compound, symmetry, method, result
Ru₂Y₃Zn₃, "Cmcm, orthorhombic", r2SCAN, mean Bader basin volume (Y) 16.8 Å³; mean Bader basin volume (Ru) 25.4 Å³; mean Bader basin volume (Zn) 19.7 Å³
Au₃Bi₄La₃, "I4̄3d, cubic", r2SCAN+rVV10, mean Bader basin volume (La) 22.9 Å³; mean Bader basin volume (Au) 26.0 Å³; mean Bader basin volume (Bi) 32.3 Å³
MoSb₄V₄, "I4/m, tetragonal", r2SCAN, mean Bader basin volume (V) 11.8 Å³; mean Bader basin volume (Mo) 18.1 Å³; mean Bader basin volume (Sb) 27.7 Å³
Al₆Co₅Pt, "Cmmm, orthorhombic", r2SCAN, mean Bader basin volume (Co) 17.5 Å³; mean Bader basin volume (Pt) 25.2 Å³; mean Bader basin volume (Al) 5.2 Å³
AgCa₄N, "Cmcm, orthorhombic", r2SCAN+rVV10, mean Bader basin volume (Ca) 18.1 Å³; mean Bader basin volume (Ag) 64.7 Å³; mean Bader basin volume (N) 20.7 Å³
BaB4S7, Pmn21, r2SCAN, mean Bader basin volume (Ba) 24.9 Å³; mean Bader basin volume (B) 3.8 Å³; mean Bader basin volume (S) 23.0 Å³
In₃Mg₃Rh₂Zn, "P6̄2m, hexagonal", r2SCAN, mean Bader basin volume (Mg) 6.2 Å³; mean Bader basin volume (Rh) 27.6 Å³; mean Bader basin volume (Zn) 19.6 Å³; mean Bader basin volume (In) 23.8 Å³
HfPd6Zn, P4/mmm, r2SCAN, mean Bader basin volume (Hf) 12.2 Å³; mean Bader basin volume (Pd) 16.3 Å³; mean Bader basin volume (Zn) 11.6 Å³
Mn₈Sc₃Zr, "P1, triclinic", r2SCAN, mean Bader basin volume (Sc) 12.0 Å³; mean Bader basin volume (Zr) 16.9 Å³; mean Bader basin volume (Mn) 18.4 Å³
AlGeLa₂Pt₆, "C2/m, monoclinic", r2SCAN, mean Bader basin volume (La) 21.2 Å³; mean Bader basin volume (Pt) 23.6 Å³; mean Bader basin volume (Al) 5.8 Å³; mean Bader basin volume (Ge) 14.3 Å³
Sc₂Te, "Immm, orthorhombic", r2SCAN, mean Bader basin volume (Sc) 17.9 Å³; mean Bader basin volume (Te) 36.8 Å³
MoW₅, "C2/m, monoclinic", r2SCAN, mean Bader basin volume (W) 16.1 Å³; mean Bader basin volume (Mo) 14.8 Å³
Au₁₃Cu₃, "Amm2, orthorhombic", r2SCAN, mean Bader basin volume (Cu) 11.6 Å³; mean Bader basin volume (Au) 17.7 Å³
Sr4Cu2WMoO12, P4/m, r2SCAN+U, mean Bader basin volume (Sr) 15.8 Å³; mean Bader basin volume (Cu) 8.7 Å³; mean Bader basin volume (W) 8.3 Å³; mean Bader basin volume (Mo) 8.2 Å³; mean Bader basin volume (O) 12.6 Å³
RhRuSe₄Ti, "Cm, monoclinic", r2SCAN, mean Bader basin volume (Rh) 15.8 Å³; mean Bader basin volume (Ti) 9.8 Å³; mean Bader basin volume (Ru) 15.4 Å³; mean Bader basin volume (Se) 22.1 Å³
C₆H₃Ag₂ClO₄S, "P2₁/c, monoclinic", r2SCAN+rVV10, mean Bader basin volume (Ag) 18.8 Å³; mean Bader basin volume (H) 5.8 Å³; mean Bader basin volume (C) 9.7 Å³; mean Bader basin volume (O) 13.5 Å³; mean Bader basin volume (S) 5.1 Å³; mean Bader basin volume (Cl) 31.6 Å³
Co₃Ge₄MnY₂, "P4̄m2, tetragonal", r2SCAN, mean Bader basin volume (Y) 15.0 Å³; mean Bader basin volume (Mn) 13.9 Å³; mean Bader basin volume (Co) 14.8 Å³; mean Bader basin volume (Ge) 18.8 Å³
LiBiSeS, R3m, r2SCAN, mean Bader basin volume (Li) 4.1 Å³; mean Bader basin volume (Bi) 22.2 Å³; mean Bader basin volume (Se) 34.1 Å³; mean Bader basin volume (S) 31.2 Å³
Y8C3NSe4, R-3m, r2SCAN, mean Bader basin volume (Y) 14.6 Å³; mean Bader basin volume (C) 21.3 Å³; mean Bader basin volume (N) 18.9 Å³; mean Bader basin volume (Se) 29.4 Å³
Cs₂Se₆U₂Zr, "C2/m, monoclinic", r2SCAN+rVV10, mean Bader basin volume (Cs) 38.3 Å³; mean Bader basin volume (U) 22.1 Å³; mean Bader basin volume (Zr) 14.3 Å³; mean Bader basin volume (Se) 36.9 Å³
Mg₃Ni₂Y₂, "C2/m, monoclinic", r2SCAN, mean Bader basin volume (Y) 17.9 Å³; mean Bader basin volume (Mg) 14.9 Å³; mean Bader basin volume (Ni) 32.8 Å³
Mn₂Pd₈S, "P4/mmm, tetragonal", r2SCAN, mean Bader basin volume (Mn) 10.9 Å³; mean Bader basin volume (Pd) 16.2 Å³; mean Bader basin volume (S) 13.7 Å³
Mn₅RuV₄, "P4/mmm, tetragonal", r2SCAN, mean Bader basin volume (V) 11.7 Å³; mean Bader basin volume (Mn) 13.9 Å³; mean Bader basin volume (Ru) 17.4 Å³
Cs₂HfS₄Zn, "Fddd, orthorhombic", r2SCAN+rVV10, mean Bader basin volume (Cs) 39.6 Å³; mean Bader basin volume (Zn) 13.4 Å³; mean Bader basin volume (Hf) 14.4 Å³; mean Bader basin volume (S) 36.6 Å³
Sr3Fe2GeO9, P-3m1, r2SCAN+U, mean Bader basin volume (Sr) 14.9 Å³; mean Bader basin volume (Fe) 6.7 Å³; mean Bader basin volume (Ge) 5.9 Å³; mean Bader basin volume (O) 11.8 Å³
AgBiCl₄, "C2/c, monoclinic", r2SCAN+rVV10, mean Bader basin volume (Ag) 19.4 Å³; mean Bader basin volume (Bi) 20.3 Å³; mean Bader basin volume (Cl) 31.6 Å³
Ge₂Ni₂Sr, "I4/mmm, tetragonal", r2SCAN, mean Bader basin volume (Sr) 17.8 Å³; mean Bader basin volume (Ni) 15.0 Å³; mean Bader basin volume (Ge) 20.7 Å³
Ni₄Pt₃W, "C2/m, monoclinic", r2SCAN, mean Bader basin volume (W) 13.0 Å³; mean Bader basin volume (Ni) 10.2 Å³; mean Bader basin volume (Pt) 16.5 Å³
TaBr5, C2/m, r2SCAN+rVV10, mean Bader basin volume (Ta) 12.3 Å³; mean Bader basin volume (Br) 34.5 Å³
Ir₂Nb₅Ta, "P4̄m2, tetragonal", r2SCAN, mean Bader basin volume (Ta) 15.5 Å³; mean Bader basin volume (Nb) 14.7 Å³; mean Bader basin volume (Ir) 23.7 Å³
GaIrNi₁₄, "Amm2, orthorhombic", r2SCAN, mean Bader basin volume (Ni) 10.7 Å³; mean Bader basin volume (Ir) 16.1 Å³; mean Bader basin volume (Ga) 10.3 Å³
CeHO, "P4/nmm, tetragonal", r2SCAN, mean Bader basin volume (Ce) 18.9 Å³; mean Bader basin volume (O) 15.1 Å³; mean Bader basin volume (H) 10.1 Å³